crystal, system, functional, result
two-atom system of uncharged O and Ne in free space, lowest electronic state identified, scalar-relativistic r2SCAN, energy of the next electron configuration found above the lowest (0.2 Å apart) 0.69 eV; energy of the next electron configuration found above the lowest (0.25 Å apart) 0.47 eV; energy of the next electron configuration found above the lowest (0.3 Å apart) 0.54 eV; energy of the next electron configuration found above the lowest (0.35 Å apart) 0.46 eV; energy of the next electron configuration found above the lowest (0.4 Å apart) 0.02 eV; energy of the next electron configuration found above the lowest (0.6 Å apart) 0.07 eV
two-atom system of uncharged Kr and Cs in free space, lowest electronic state identified, scalar-relativistic r2SCAN, energy of the next electron configuration found above the lowest (0.35 Å apart) 0.73 eV; energy of the next electron configuration found above the lowest (0.4 Å apart) 0.61 eV; energy of the next electron configuration found above the lowest (0.5 Å apart) 0.35 eV; energy of the next electron configuration found above the lowest (0.9 Å apart) 0.89 eV; energy of the next electron configuration found above the lowest (1 Å apart) 0.50 eV; energy of the next electron configuration found above the lowest (1.1 Å apart) 0.07 eV
an isolated pair of neutral Mg and V atoms, lowest electronic state found, scalar-relativistic r2SCAN, energy of the next electron configuration found above the lowest (1.1 Å apart) 0.19 eV; energy of the next electron configuration found above the lowest (1.2 Å apart) 0.31 eV; energy of the next electron configuration found above the lowest (1.3 Å apart) 0.31 eV; energy of the next electron configuration found above the lowest (1.4 Å apart) 0.53 eV; energy of the next electron configuration found above the lowest (1.5 Å apart) 0.77 eV; energy of the next electron configuration found above the lowest (1.6 Å apart) 0.78 eV
two-atom system of uncharged Ca and Hf in free space, lowest electronic state identified, scalar-relativistic r2SCAN, energy of the next electron configuration found above the lowest (0.9 Å apart) 0.35 eV; energy of the next electron configuration found above the lowest (1 Å apart) 0.65 eV; energy of the next electron configuration found above the lowest (1.1 Å apart) 0.01 eV; energy of the next electron configuration found above the lowest (1.2 Å apart) 0.69 eV; energy of the next electron configuration found above the lowest (1.3 Å apart) 0.75 eV; energy of the next electron configuration found above the lowest (1.4 Å apart) 0.74 eV